Calculated properties

Compound, Space group, System, Theory, Remark, E_form [eV atom⁻¹], expt.
triclinic Rb2InBiBr4Cl2, "P1, triclinic", -, PBEsol+D3, doubtful: it includes the strain energy of another functional's geometry, -1.4, -
cubic LiBa4Bi3O12, "Im-3m, cubic", -, WC, doubtful: it includes the strain energy of another functional's geometry, -1.9, -
orthorhombic Ta3Mo, "Pmma, orthorhombic", -, r2SCAN+SOC, -, -0.1, -
cubic YGa3, "Pm-3m, cubic", -, PBEsol, -, -0.6, -
trigonal HfSTe, "P3m1, trigonal", -, rVV10, -, -1.2, -
orthorhombic MoCoNi2, "Cmcm, orthorhombic", -, HSE06, doubtful: it includes the strain energy of another functional's geometry, 0.3, -
NiIrCu12, P-1, -, rev-vdW-DF2, doubtful: it includes the strain energy of another functional's geometry, 0.0, -
monoclinic Ca2Sb2O2Se3, "C2/m, monoclinic", -, PBEsol, -, -1.5, -
Sr3CoC3P3, P63/m, -, SevenNet-l3i5 (machine-learned potential), -, -0.3, -
Na2H4BO4Cl, P4/nmm, -, PBEsol+D3(BJ), doubtful: it includes the strain energy of another functional's geometry, -1.7, -
monoclinic BiSb3Te6, "P21/m, monoclinic", -, rMS-RPBEl, doubtful: it includes the strain energy of another functional's geometry, -0.1, -
orthorhombic La2GeS5, "Pbam, orthorhombic", -, MS1, doubtful: it includes the strain energy of another functional's geometry, -1.5, -
hexagonal SrPtZn, "P63/mmc, hexagonal", -, r2SCAN, -, -0.8, -
orthorhombic HfNAt, "Pmmn, orthorhombic", "atomically thin sheet, 1L nanosheet", rev-vdW-DF2, doubtful: it includes the strain energy of another functional's geometry, -1.6, -
tetragonal Cs2AgBiCl6 (cesium silver bismuth chloride), "I4/m, tetragonal", -, r2SCAN, doubtful: it includes the strain energy of another functional's geometry, -1.6, -
HfZrTi3N5, R3m, -, PBEsol, -, -1.9, -
monoclinic IrPtGe2, "P21/m, monoclinic", -, BLYP, doubtful: it includes the strain energy of another functional's geometry, -0.3, -
monoclinic Zr3O2Se3Te, "Cm, monoclinic", -, r2SCAN+D3(BJ), -, -2.1, -
Sc4ZrTaCo6, I4/mmm, -, r2SCAN, -, -0.3, -
GeO2, C2/m, -, PBEsol, -, -1.7, GeO2 (phase not stated): formation enthalpy = -128.6 kcal/mol (298 K)
Ag4Cu3Ni2, C2/m, -, r2SCAN, -, 0.1, -
tetragonal CaIr4Zn8, "I4/mmm, tetragonal", -, rMS-RPBEl, -, -0.3, -
trigonal Ti3Pd4In2, "P-3m1, trigonal", -, PBEsol, -, -0.5, -
NiAl5, P4/mmm, -, LDA, doubtful: it includes the strain energy of another functional's geometry, -0.2, -